Simulation summary

According to PBE, CaFe2Se4 [Fd-3m] (remark: not the ground state) has an E_form of -0.5 eV per atom.